Computed values

At the r²SCAN level, praseodymium orthotantalate (PrTaO4) (space group #13) shows a cell volume per atom of 13.5 Å³/atom.
At the r²SCAN+rVV10 level, IrLaSe3 (space group #62) shows a magnetic moment of 0.00 Bohr magnetons per atom.
According to r²SCAN, Ge5MgNa2 (space group #122) has a density of 4.06 g cm⁻³, a formation energy ΔE_cp relative to the most competing phases of 36 meV per atom and a crystal binding energy relative to isolated atoms of 3.04 eV atom⁻¹.
According to PBE, Sr2Sn (space group Fm-3m) has a density of 3.76 g cm⁻³, a formation energy ΔE_cp relative to the most competing phases of 33 meV per atom and a crystal binding energy relative to isolated atoms of 2.73 eV atom⁻¹. When Sr2Sn (NiSiTi type, Pnma) is measured, the density is 4.29 g/cm³ (X-ray diffraction).